Simulation summary

GGA-PBE predicts that Al₂TaNbO₈ (Cm) (remark: doubtful) has a m_h* (harmonic average over directions) of 1.311 m_e.
GGA-PBEsol predicts that TaNbO₅ (P2/m) has a m_h* (harmonic average over directions) of 1.747 m_e.
GFN1-xTB (tight binding) gives GeSi7C8 (P3m1) a m_h* (harmonic average over directions) of 0.999 m_e, a Hill shear modulus of 132.0 GPa, a Young's modulus (Voigt–Reuss–Hill average) of 324.4 GPa, a C11 of 389.7 GPa and a C12 of 122.0 GPa.
r²SCAN gives CaLa₂TiO₆ (P2₁/c) (uniaxial strain ε = +1.5% along [010]) (remark: doubtful) a m_h* (harmonic average over directions) of 2.829 m_e.
GGA-PBEsol gives KLaSn₂O₆ (I4̄2m) (remark: doubtful) a m_h* (harmonic average over directions) of 1.372 m_e.
GGA-PBE gives Mg₂TeS (P4̄m2) (remark: doubtful) a m_h* (harmonic average over directions) of 0.602 m_e.
WC predicts that CdHgZn₃S₅ (R3m) (ε_biax = +0.8% in the (0001) plane) has a m_h* (harmonic average over directions) of 0.348 m_e, an energy relative to the unstrained structure of 0.948 meV atom⁻¹ and an average in-plane stress (tensile positive) of 0.875 GPa.
AM05 gives Mg₂CdZnO₄ (Pm) (remark: doubtful) a m_h* (harmonic average over directions) of 0.706 m_e.
PBE+D3(BJ) gives hexagonal YAlO₃ (P6₃/mmc) a m_h* (harmonic average over directions) of 1.211 m_e.
GGA-PBE gives BaBPF₁₀ (P6̄2m) (ε_biax = +1.5% in the (0001) plane) (remark: doubtful) a m_h* (harmonic average over directions) of 8.176 m_e.
GGA-PBEsol predicts that Sr₂HfPbO₆ (P4/mmm) (remark: doubtful) has a m_h* (harmonic average over directions) of 1.181 m_e.
BLYP gives cubic perovskite PbTiO₃ a m_h* (harmonic average over directions) of 0.444 m_e.
r²SCAN gives BaPbSn2O6 (P4/mmm) (+1% uniaxial strain along [001]) (remark: doubtful) a m_h* (harmonic average over directions) of 1.439 m_e.
GLLB-SC predicts that c-Zr3N4 (I-43d) has a m_h* (harmonic average over directions) of 0.650 m_e.
GGA-PBEsol predicts that MgZnGa₄O₈ (F4̄3m) has a m_h* (harmonic average over directions) of 2.391 m_e.
LDA gives MgZn₂O₃ (Imm2) (remark: doubtful) a m_h* (harmonic average over directions) of 0.681 m_e.
r²SCAN predicts that SrMgS₂ (P4/mmm) (in the SrMgSe₂ lattice) has a m_h* (harmonic average over directions) of 0.535 m_e.
GGA-PBE gives LiHTe (Pmc2₁) a m_h* (harmonic average over directions) of 0.625 m_e.
GGA-PBEsol predicts that CdPbSSe (R3m) (+1.5% biaxial strain in the (11-20) plane, other dimensions held) has a m_h* (harmonic average over directions) of 0.428 m_e, an energy relative to the unstrained structure of 4.332 meV atom⁻¹ and an average in-plane stress (tensile positive) of 2.049 GPa.
GGA-PBE gives SnSi₅C₆ (C2) a m_h* (harmonic average over directions) of 0.529 m_e.
GGA-PBE predicts that Li₂CdSiTe₄ (I4̄) (strained +6.75% in shear between [100] and [001]) has a m_h* (harmonic average over directions) of 0.411 m_e, an energy relative to the unstrained structure of 7.036 meV atom⁻¹ and a σ_shear of 1.058 GPa.
AM05 predicts that Sc2InGaO6 (R3) (remark: doubtful) has a m_h* (harmonic average over directions) of 1.455 m_e.
In the lab, LaFeO3 (Pnma) at ambient pressure shows an ordered moment of 4.6 μB (for Fe). GGA-PBE gives rhombohedral LaFeO3 (R-3c) (at 6 GPa) a m_h* (harmonic average over directions) of 0.591 m_e and a largest local spin magnetic moment μ_spin of 3.871 μB.
r²SCAN+D3(BJ)-ATM predicts that MgHfSi₂O₇ (C2) (ε_biax = +2.4% in the (010) plane) has a m_h* (harmonic average over directions) of 2.344 m_e, an energy relative to the unstrained structure of 10.79 meV atom⁻¹ and an average in-plane stress (tensile positive) of 6.214 GPa.